DFT (PBE) predicts that a free-standing 2D crystal of In₂S₄Zn has a lowest zone-center optical phonon frequency (negative if imaginary) of 20.40 cm^-1.
DFT (PBE) predicts that Ba₄Hf₅O₁₅Pb [P4/mmm, #123] (fixed Ba₄PbTi₅O₁₅ cell) has an electron effective mass m* of 0.48 mₑ.
DFT (PBE) predicts that CdF₈Zn₃ [Pm3̄m, #221] has a lowest zone-center optical phonon frequency (negative if imaginary) of -188.4 cm^-1, a relative permittivity εr (electronic contribution, averaged over directions) of 2.842, a direction-averaged n(0) of 1.686 and a birefringence n∥ − n⊥ relative to the optic axis of 0.000.
DFT (PBE) predicts that LiNbS3 [P4mm] (remark: doubtful: it relaxed to a cell whose proportions differ from the given one's by over 8%) has a volume per atom of 27.7 Å³/atom.
DFT (PBEsol) gives Sb2Os2O7 [Fd-3m] a volume per atom of 11.9 Å³/atom.
DFT (r2SCAN) predicts that La₂NiO₆Sn [P2₁/c, #14] (biaxially strained by +1.5% in the (001) plane) has a total magnetic moment per atom of 0.20 μB/atom.
PET-OMat-S+D3(BJ) (machine-learned potential) predicts that Mo₄SSe₇ [Cm, #8] has a volume per atom of 19.5 Å³/atom.
DFT (PBEsol) gives AlAs₅In₄ [Cm, #8] (+3% [010] uniaxial strain) a volume per atom of 27.4 Å³/atom.
rev-vdW-DF2 gives rocksalt BaSe ((001) biaxial strain, ε∥ = +2.4%, ε⊥ = 0) a lowest zone-center optical phonon frequency (negative if imaginary) of 89.72 cm^-1.
hybrid DFT (HSE06) gives a free-standing 2D crystal of Cl₂Pb (uniaxially strained by +0.5% along a shortest lattice vector) a computed smallest direct gap of 4.737 eV.
PET-OMat-S (machine-learned potential) gives Cr₃Fe₃Ge₂ [Amm2, #38] ([100]–[010] shear strain: +4.5%) a strain energy Es of 1.797 meV/atom and a shearing stress of 1.024 GPa.
MS2 predicts that N₃ScY₂ [P3̄m1, #164] (fixed GdY₂N₃ cell) has a computed band-gap energy of 0.44 eV.